{"formula": "CuSe", "sg": "Pmmn, No. 59", "case": "in the unit cell of CuTe", "xc": "r2SCAN+D3(BJ)", "lowest optical phonon at the zone centre (negative if imaginary) [cm⁻¹]": 96.84}
{"formula": "Al₃B₂As₅", "sg": "Imm2, No. 44", "case": "(100) plane strained biaxially by +1.5%", "xc": "PET-MAD-S 1.6+D3(BJ) (machine-learned potential)", "lowest optical phonon at the zone centre (negative if imaginary) [cm⁻¹]": 86.21}
{"formula": "ScGaN2", "sg": "P2/m", "case": "+2.4% biaxial strain in the (100) plane", "xc": "HSE06", "lowest optical phonon at the zone centre (negative if imaginary) [cm⁻¹]": -97.65}
{"formula": "SnGe", "sg": "P-6m2", "xc": "GFN1-xTB (tight binding)", "lowest optical phonon at the zone centre (negative if imaginary) [cm⁻¹]": 28.64}
{"formula": "KRb₂CsH₄", "sg": "P4/mmm, No. 123", "case": "-4.5% (001) biaxial strain, out-of-plane dimension fixed", "xc": "PBEsol", "lowest optical phonon at the zone centre (negative if imaginary) [cm⁻¹]": 23.79}
{"formula": "PtSe₂", "sg": "R-3m, No. 166", "case": "under 0.5 GPa pressure", "xc": "HSE06+D3(BJ)", "lowest optical phonon at the zone centre (negative if imaginary) [cm⁻¹]": 192.6}
{"formula": "GaSb₂BAs₄", "sg": "P3m1, No. 156", "case": "in the unit cell of GaAl₂BAs₄", "xc": "PBEsol", "lowest optical phonon at the zone centre (negative if imaginary) [cm⁻¹]": -63.15}
{"formula": "Al₂BPAs₂", "sg": "P3m1, No. 156", "case": "under 3 GPa pressure", "xc": "PBEsol", "lowest optical phonon at the zone centre (negative if imaginary) [cm⁻¹]": 55.59, "mean lattice thermal conductivity at 300 K [W/(m K)]": 16.02, "lattice thermal conductivity across the c axis at 300 K [W/(m K)]": 16.75, "lattice thermal conductivity along the c axis at 300 K [W/(m K)]": 14.57, "mean lattice thermal conductivity at 300 K with a single isotope of each element [W/(m K)]": 16.05}